| compound | space group | case | theory | result |
|---|---|---|---|---|
| tetragonal Sm2CrMoO8 | I-4m2 | - | PBEsol | DOS within ~0.4 eV of EF 1.372 states/eV per atom; spin polarisation near the Fermi level 97.79 %; maximum local spin moment 5.283 Bohr magnetons |
| Hf2GeSb | R3m | Pb substituting for Sb, 1 in 13 | r2SCAN | DOS within ~0.4 eV of EF 0.496 states/eV per atom |